First-principles data

We ran r²SCAN+U on MgFeF$_6$ (P$\bar{1}$, triclinic) (300 K) and found that its 50% quantile of the κ$_L$-weighted phonon frequency distribution for a 100 nm grain size is 79 cm^-1 and its 90% quantile of the κ$_L$-weighted phonon frequency distribution for a 100 nm grain size is 312 cm^-1.
We ran r2SCAN on SrAu$_2$F$_8$ (I422, tetragonal) (300 K) and found that its 50% quantile of the κ$_L$-weighted phonon frequency distribution for a 100 nm grain size is 33 cm^-1 and its 90% quantile of the κ$_L$-weighted phonon frequency distribution for a 100 nm grain size is 128 cm^-1.
When ZnGaPS (R3m, rhombohedral) (300 K) is calculated with r2SCAN, the 50% quantile of the κ$_L$-weighted phonon frequency distribution for a 100 nm grain size is 82 cm^-1 and the 90% quantile of the κ$_L$-weighted phonon frequency distribution for a 100 nm grain size is 145 cm^-1.
When BaSn3O4 (P-62c) (at 600 K) is calculated with r2SCAN, the 50% quantile of the κ$_L$-weighted phonon frequency distribution for a 100 nm grain size is 44 cm^-1 and the 90% quantile of the κ$_L$-weighted phonon frequency distribution for a 100 nm grain size is 212 cm^-1.
We ran r²SCAN+rVV10 on spinel Y2CdSe4 (Fd-3m) (at 300 K) and found that its 50% quantile of the κ$_L$-weighted phonon frequency distribution for a 100 nm grain size is 42 cm^-1 and its 90% quantile of the κ$_L$-weighted phonon frequency distribution for a 100 nm grain size is 125 cm^-1.
When CuMg2O3 (C2/m) (at 300 K) is calculated with r2SCAN, the 50% quantile of the κ$_L$-weighted phonon frequency distribution for a 100 nm grain size is 150 cm^-1 and the 90% quantile of the κ$_L$-weighted phonon frequency distribution for a 100 nm grain size is 398 cm^-1.
We ran r²SCAN+U on CeCr(BO$_3$)$_2$ (R$\bar{3}$, rhombohedral) (600 K) and found that its 50% quantile of the κ$_L$-weighted phonon frequency distribution for a 100 nm grain size is 81 cm^-1 and its 90% quantile of the κ$_L$-weighted phonon frequency distribution for a 100 nm grain size is 320 cm^-1.
When Ba4FeRuO8 (Cmmm) (at 600 K) is calculated with r²SCAN+U, the 50% quantile of the κ$_L$-weighted phonon frequency distribution for a 100 nm grain size is 61 cm^-1 and the 90% quantile of the κ$_L$-weighted phonon frequency distribution for a 100 nm grain size is 248 cm^-1.
We ran r2SCAN on Y$_3$Au$_3$Sb$_4$ (I$\bar{4}$3d, cubic) (300 K) and found that its 50% quantile of the κ$_L$-weighted phonon frequency distribution for a 100 nm grain size is 32 cm^-1 and its 90% quantile of the κ$_L$-weighted phonon frequency distribution for a 100 nm grain size is 99 cm^-1.
When Fe$_2$GeO$_4$ (I4$_1$/a, tetragonal) (600 K) is calculated with r²SCAN+U, the 50% quantile of the κ$_L$-weighted phonon frequency distribution for a 100 nm grain size is 105 cm^-1 and the 90% quantile of the κ$_L$-weighted phonon frequency distribution for a 100 nm grain size is 235 cm^-1.
When BiAlTeO6 (P-31c) (at 300 K) is calculated with r2SCAN, the 50% quantile of the κ$_L$-weighted phonon frequency distribution for a 100 nm grain size is 98 cm^-1 and the 90% quantile of the κ$_L$-weighted phonon frequency distribution for a 100 nm grain size is 347 cm^-1.
When CuHg$_2$GaTe$_4$ (I$\bar{4}$2m, tetragonal) (300 K) is calculated with r²SCAN+rVV10, the 50% quantile of the κ$_L$-weighted phonon frequency distribution for a 100 nm grain size is 37 cm^-1 and the 90% quantile of the κ$_L$-weighted phonon frequency distribution for a 100 nm grain size is 81 cm^-1.
When CaAl2O4 (P63) (at 300 K) is calculated with r2SCAN, the 50% quantile of the κ$_L$-weighted phonon frequency distribution for a 100 nm grain size is 79 cm^-1 and the 90% quantile of the κ$_L$-weighted phonon frequency distribution for a 100 nm grain size is 328 cm^-1.
When BaFeF5 (P21/c) (at 300 K) is calculated with r²SCAN+U, the 50% quantile of the κ$_L$-weighted phonon frequency distribution for a 100 nm grain size is 41 cm^-1 and the 90% quantile of the κ$_L$-weighted phonon frequency distribution for a 100 nm grain size is 100 cm^-1.
We ran r²SCAN+rVV10 on Cu$_2$MoSe$_4$ (I$\bar{4}$2m, tetragonal) (300 K) and found that its 50% quantile of the κ$_L$-weighted phonon frequency distribution for a 100 nm grain size is 50 cm^-1 and its 90% quantile of the κ$_L$-weighted phonon frequency distribution for a 100 nm grain size is 107 cm^-1.
When YInSe$_3$ (P3m1, trigonal) (300 K) is calculated with r²SCAN+rVV10, the 50% quantile of the κ$_L$-weighted phonon frequency distribution for a 100 nm grain size is 50 cm^-1 and the 90% quantile of the κ$_L$-weighted phonon frequency distribution for a 100 nm grain size is 83 cm^-1.